Computed values

## Cu (111), bare, inhibitor layer of CF3COOH (bound by CF3COOH → C2O2F3* + ½ H2), 1.48 nm² cell
rev-vdW-DF2//r2SCAN+rVV10 results
remark: r2SCAN+rVV10 missed its lab check on layers' densities and losses
reaction energy per added molecule from 0 to 0.7 per nm²: -0.62 eV
reaction energy per added molecule from 0.7 to 1.3 per nm²: -0.68 eV
reaction energy per added molecule from 1.3 to 2 per nm²: -0.66 eV
reaction energy per added molecule from 2 to 2.7 per nm²: -0.65 eV
reaction energy per added molecule from 2.7 to 3.4 per nm²: -0.66 eV
reaction energy per added molecule from 3.4 to 4 per nm²: -0.78 eV